Calculated properties

Mn4AgO8 (space group C2/m)
functional: r²SCAN+U
4d-projected electron count per Ag site in the occupied bands: 9.8
occupied Ag 4d band centre relative to EF: -2.46 eV
3d-projected electron count per Mn site in the occupied bands: 4.8
occupied Mn 3d band centre relative to EF: -5.13 eV
2p-projected electron count per O site in the occupied bands: 4.9
occupied O 2p band centre relative to EF: -4.51 eV

Ba3Pt2Zn2 (space group Immm)
functional: r2SCAN
5p-projected electron count per Ba site in the occupied bands: 6.0
occupied Ba 5p band centre relative to EF: -14.03 eV
5d-projected electron count per Pt site in the occupied bands: 9.5
occupied Pt 5d band centre relative to EF: -2.82 eV
3d-projected electron count per Zn site in the occupied bands: 10
occupied Zn 3d band centre relative to EF: -7.48 eV

CuNiBaSb2 (space group I-4m2)
functional: r2SCAN
5s-projected electron count per Sb site in the occupied bands: 1.7
occupied Sb 5s band centre relative to EF: -9.82 eV
5p-projected electron count per Sb site in the occupied bands: 4.1
occupied Sb 5p band centre relative to EF: -3.27 eV

RbBaInAs2 (space group C2/m)
functional: r²SCAN+rVV10
4p-projected electron count per Rb site in the occupied bands: 6.0
centroid of the occupied Rb 4p PDOS (E_VBM = 0): -12.04 eV
5p-projected electron count per Ba site in the occupied bands: 6.0
centroid of the occupied Ba 5p PDOS (E_VBM = 0): -13.35 eV
5s-projected electron count per In site in the occupied bands: 1.1
centroid of the occupied In 5s PDOS (E_VBM = 0): -5.55 eV

Ba4P2O (space group Cmce)
functional: r²SCAN+rVV10
5p-projected electron count per Ba site in the occupied bands: 5.9
centroid of the occupied Ba 5p PDOS (E_VBM = 0): -12.92 eV
3p-projected electron count per P site in the occupied bands: 4.8
centroid of the occupied P 3p PDOS (E_VBM = 0): -0.74 eV
2p-projected electron count per O site in the occupied bands: 5.3
centroid of the occupied O 2p PDOS (E_VBM = 0): -2.60 eV

InAg2La (space group P6_3/mmc)
functional: r2SCAN
5d-projected electron count per La site in the occupied bands: 2.3
occupied La 5d band centre relative to EF: -2.10 eV
4f-projected electron count per La site in the occupied bands: 0.1
occupied La 4f band centre relative to EF: -2.04 eV
4d-projected electron count per Ag site in the occupied bands: 9.7
occupied Ag 4d band centre relative to EF: -5.09 eV

Ni5CuZn4 (space group P4/mmm)
functional: r2SCAN
3d-projected electron count per Ni site in the occupied bands: 9.1
occupied Ni 3d band centre relative to EF: -1.78 eV
3d-projected electron count per Cu site in the occupied bands: 9.8
occupied Cu 3d band centre relative to EF: -2.86 eV
3d-projected electron count per Zn site in the occupied bands: 10
occupied Zn 3d band centre relative to EF: -7.45 eV

SrLa2Mn2O7 (space group I4mm)
functional: r²SCAN+U
5d-projected electron count per La site in the occupied bands: 1.2
occupied La 5d band centre relative to EF: -4.70 eV
4f-projected electron count per La site in the occupied bands: 0.2
occupied La 4f band centre relative to EF: -3.80 eV
3d-projected electron count per Mn site in the occupied bands: 4.9
occupied Mn 3d band centre relative to EF: -4.69 eV

Sn2In3Sr2 (space group C2/m)
functional: r2SCAN
5s-projected electron count per In site in the occupied bands: 1.4
occupied In 5s band centre relative to EF: -4.81 eV
5p-projected electron count per In site in the occupied bands: 2.0
occupied In 5p band centre relative to EF: -2.60 eV
5s-projected electron count per Sn site in the occupied bands: 1.5
occupied Sn 5s band centre relative to EF: -7.18 eV

PdMoNb2 (space group P4/mmm)
functional: r2SCAN
4d-projected electron count per Nb site in the occupied bands: 4.1
occupied Nb 4d band centre relative to EF: -2.56 eV
4d-projected electron count per Mo site in the occupied bands: 5.3
occupied Mo 4d band centre relative to EF: -2.48 eV
4d-projected electron count per Pd site in the occupied bands: 9.1
occupied Pd 4d band centre relative to EF: -3.88 eV

ScMo6S8 (space group P1)
functional: r2SCAN
3d-projected electron count per Sc site in the occupied bands: 1.6
4d-projected electron count per Mo site in the occupied bands: 5.2
occupied Mo 4d band centre relative to EF: -2.64 eV
3p-projected electron count per S site in the occupied bands: 4.5
occupied S 3p band centre relative to EF: -3.94 eV

LiBaErS3 (space group Cmcm)
functional: r2SCAN
5p-projected electron count per Ba site in the occupied bands: 6.0
centroid of the occupied Ba 5p PDOS (E_VBM = 0): -12.02 eV
5d-projected electron count per Er site in the occupied bands: 1.9
3p-projected electron count per S site in the occupied bands: 5.1
centroid of the occupied S 3p PDOS (E_VBM = 0): -1.57 eV

UNa2Rb3F9 (space group P-3m1)
functional: r²SCAN+U
2p-projected electron count per F site in the occupied bands: 5.6
centroid of the occupied F 2p PDOS (E_VBM = 0): -4.08 eV

Rb2MnO3 (space group Cmcm)
functional: r²SCAN+U
4p-projected electron count per Rb site in the occupied bands: 5.9
centroid of the occupied Rb 4p PDOS (E_VBM = 0): -10.66 eV
3d-projected electron count per Mn site in the occupied bands: 4.9
centroid of the occupied Mn 3d PDOS (E_VBM = 0): -3.75 eV
2p-projected electron count per O site in the occupied bands: 5.1
centroid of the occupied O 2p PDOS (E_VBM = 0): -2.60 eV

AuCsBr2Cl6 (space group P1)
functional: r²SCAN+rVV10
3p-projected electron count per Cl site in the occupied bands: 5.3
centroid of the occupied Cl 3p PDOS (E_VBM = 0): -2.08 eV

Hf6RhAl2 (space group P-62m)
functional: r2SCAN
5d-projected electron count per Hf site in the occupied bands: 3.0
occupied Hf 5d band centre relative to EF: -1.70 eV
4d-projected electron count per Rh site in the occupied bands: 8.2
occupied Rh 4d band centre relative to EF: -3.38 eV
3p-projected electron count per Al site in the occupied bands: 2.4
occupied Al 3p band centre relative to EF: -2.31 eV

Al3Zn5 (space group Cmmm)
functional: r2SCAN
3d-projected electron count per Zn site in the occupied bands: 10
occupied Zn 3d band centre relative to EF: -7.96 eV
3p-projected electron count per Al site in the occupied bands: 2.9
occupied Al 3p band centre relative to EF: -4.42 eV

alpha-tungsten monoboride
functional: r2SCAN
5d-projected electron count per W site in the occupied bands: 4.9
occupied W 5d band centre relative to EF: -4.41 eV
2p-projected electron count per B site in the occupied bands: 2.5
occupied B 2p band centre relative to EF: -6.23 eV

Pd4Ba2Sb3P (space group P-4m2)
functional: r2SCAN
5p-projected electron count per Sb site in the occupied bands: 3.7
occupied Sb 5p band centre relative to EF: -3.00 eV
3p-projected electron count per P site in the occupied bands: 3.8
occupied P 3p band centre relative to EF: -3.10 eV

Al2CuW (space group Cmmm)
functional: r2SCAN
5d-projected electron count per W site in the occupied bands: 5.3
occupied W 5d band centre relative to EF: -2.66 eV
3d-projected electron count per Cu site in the occupied bands: 9.7
occupied Cu 3d band centre relative to EF: -3.68 eV
3p-projected electron count per Al site in the occupied bands: 2.3
occupied Al 3p band centre relative to EF: -4.30 eV

Mo4NbTi (space group Cmmm)
functional: r2SCAN
3d-projected electron count per Ti site in the occupied bands: 2.8
occupied Ti 3d band centre relative to EF: -1.62 eV
4d-projected electron count per Nb site in the occupied bands: 4.2
occupied Nb 4d band centre relative to EF: -2.21 eV
4d-projected electron count per Mo site in the occupied bands: 5.2
occupied Mo 4d band centre relative to EF: -2.24 eV

V3CrLi2O8 (space group C2/c)
functional: r²SCAN+U
3d-projected electron count per Cr site in the occupied bands: 4.1
centroid of the occupied Cr 3d PDOS (E_VBM = 0): -2.96 eV
3d-projected electron count per V site in the occupied bands: 3.0
centroid of the occupied V 3d PDOS (E_VBM = 0): -3.56 eV
2p-projected electron count per O site in the occupied bands: 5.0
centroid of the occupied O 2p PDOS (E_VBM = 0): -4.35 eV

SnCa2SrN (space group P4/mmm)
functional: r²SCAN+rVV10
5s-projected electron count per Sn site in the occupied bands: 1.7
occupied Sn 5s band centre relative to EF: -6.38 eV
5p-projected electron count per Sn site in the occupied bands: 4.0
occupied Sn 5p band centre relative to EF: -0.80 eV
2p-projected electron count per N site in the occupied bands: 4.9
occupied N 2p band centre relative to EF: -1.17 eV

PdVNb2 (space group P4/mmm)
functional: r2SCAN
4d-projected electron count per Nb site in the occupied bands: 4.2
occupied Nb 4d band centre relative to EF: -2.26 eV
3d-projected electron count per V site in the occupied bands: 3.9
occupied V 3d band centre relative to EF: -1.52 eV
4d-projected electron count per Pd site in the occupied bands: 9.2
occupied Pd 4d band centre relative to EF: -3.98 eV

Mg6ZrBi (space group Amm2)
functional: r2SCAN
4d-projected electron count per Zr site in the occupied bands: 3.9
occupied Zr 4d band centre relative to EF: -1.38 eV
6s-projected electron count per Bi site in the occupied bands: 1.8
occupied Bi 6s band centre relative to EF: -11.78 eV
6p-projected electron count per Bi site in the occupied bands: 4.4
occupied Bi 6p band centre relative to EF: -3.51 eV

GaZnPdIr (space group P4mm)
functional: r2SCAN
4s-projected electron count per Ga site in the occupied bands: 1.1
occupied Ga 4s band centre relative to EF: -8.30 eV
4p-projected electron count per Ga site in the occupied bands: 2.3
occupied Ga 4p band centre relative to EF: -4.94 eV

Au4Pd7Ca (space group P-1)
functional: r2SCAN
4d-projected electron count per Pd site in the occupied bands: 9.5
occupied Pd 4d band centre relative to EF: -2.09 eV
5d-projected electron count per Au site in the occupied bands: 9.7
occupied Au 5d band centre relative to EF: -4.04 eV

Np2CaSr3N6 (space group C2/m)
functional: r2SCAN
6d-projected electron count per Np site in the occupied bands: 1.9
centroid of the occupied Np 6d PDOS (E_VBM = 0): -2.96 eV
5f-projected electron count per Np site in the occupied bands: 3.8
centroid of the occupied Np 5f PDOS (E_VBM = 0): -1.18 eV
2p-projected electron count per N site in the occupied bands: 4.2
centroid of the occupied N 2p PDOS (E_VBM = 0): -2.33 eV

Ti7Ba2O16 (space group R-3)
functional: r2SCAN
5p-projected electron count per Ba site in the occupied bands: 5.8
centroid of the occupied Ba 5p PDOS (E_VBM = 0): -9.91 eV
3d-projected electron count per Ti site in the occupied bands: 1.9
centroid of the occupied Ti 3d PDOS (E_VBM = 0): -2.93 eV
2p-projected electron count per O site in the occupied bands: 4.9
centroid of the occupied O 2p PDOS (E_VBM = 0): -2.25 eV

Cd2MgK3Cl9 (space group P-3m1)
functional: r²SCAN+rVV10
3p-projected electron count per K site in the occupied bands: 6.0
centroid of the occupied K 3p PDOS (E_VBM = 0): -11.71 eV
4d-projected electron count per Cd site in the occupied bands: 10
centroid of the occupied Cd 4d PDOS (E_VBM = 0): -6.55 eV
3p-projected electron count per Cl site in the occupied bands: 5.7
centroid of the occupied Cl 3p PDOS (E_VBM = 0): -1.23 eV

Rh2ZrHf (space group Cmcm)
functional: r2SCAN
5d-projected electron count per Hf site in the occupied bands: 2.9
occupied Hf 5d band centre relative to EF: -3.26 eV
4d-projected electron count per Zr site in the occupied bands: 2.8
occupied Zr 4d band centre relative to EF: -2.51 eV
4d-projected electron count per Rh site in the occupied bands: 8.3
occupied Rh 4d band centre relative to EF: -3.20 eV

CsBaPTe4 (space group P21/m)
functional: r²SCAN+rVV10
5p-projected electron count per Cs site in the occupied bands: 6.0
centroid of the occupied Cs 5p PDOS (E_VBM = 0): -8.57 eV
5p-projected electron count per Ba site in the occupied bands: 6.0
centroid of the occupied Ba 5p PDOS (E_VBM = 0): -13.09 eV
3p-projected electron count per P site in the occupied bands: 3.2
centroid of the occupied P 3p PDOS (E_VBM = 0): -5.63 eV